First-principles data

We ran mBEEF on Co2NbSi2 (#139) (+2.4% (100) biaxial strain, out-of-plane dimension fixed) and found that its near-Fermi-level density of states (DOS, window half-width ≈ 0.2 eV) is 0.450 states/eV per atom, its total energy per atom referenced to zero strain is 21.31 meV per atom and its average in-plane stress (tensile positive) is 11.46 GPa.
We ran PET-OMAD-S (machine-learned potential) on half-Heusler LiAlSi and found that its K_0 is 67 GPa.
We ran evGW@r2SCAN on Ca4TaSbN6 (C2) and found that its calculated band gap is 2.89 eV.
When Hf2MoAg (#123) is calculated with r2SCAN, the resistivity ρ at 300 K is 21.6 μΩ-cm.
We ran rev-vdW-DF2 on BaCuInSn (#160) and found that its near-Fermi-level density of states (DOS, window half-width ≈ 0.2 eV) is 0.543 states/eV per atom and its mean carrier speed at the Fermi energy is 4.167 10⁵ m/s.
We ran r2SCAN on NbCo2Ti (#225) and found that its minimum optical phonon frequency ω_min at the Γ point (imaginary modes negative) is 204.6 cm-1.
We ran BLYP on Sr3Ca5As4 (C2) and found that its volume per atom is 31.0 Å3/atom.
When MgZn2SeTe2 (#156) is calculated with revTPSS, the CBM effective mass is 0.12 m0.
When CoCu4 (#12) is calculated with PBEsol, the near-Fermi-level density of states (DOS, window half-width ≈ 0.4 eV) is 0.586 states/eV per atom, the spin polarization around the Fermi energy is -43.01 % and the max. atomic spin moment m_s is 1.547 Bohr magnetons.
When KTlSi (P-6m2) is calculated with HSE06 (remark: doubtful: it includes the strain energy of another functional's geometry), the enthalpy of formation is 0.12 eV atom⁻¹.
When NbWAl (#74) is calculated with r2SCAN+rVV10 (remark: doubtful: it includes the strain energy of another functional's geometry), the enthalpy of formation is -0.13 eV atom⁻¹.
We ran r2SCAN on NbAu (#67) and found that its enthalpy of formation is -0.15 eV atom⁻¹.
When Ca2WO5 (#12) (lattice parameters set to Sr2WO5 values) is calculated with HSE06, the calculated band gap is 3.62 eV.
When Mn2AlGe (#107) (+2% [110] uniaxial strain, lateral dimensions fixed) is calculated with SevenNet-l3i5 (machine-learned potential), the minimum optical phonon frequency ω_min at the Γ point (imaginary modes negative) is 71.25 cm-1.
When Ta2Ru6AlZn3 (#107) is calculated with MACE-MPA-0 (machine-learned potential), the enthalpy of formation is -0.31 eV atom⁻¹.
We ran PET-OMAD-S (machine-learned potential) on TiSeTe (#216) and found that its K_0 is 46 GPa.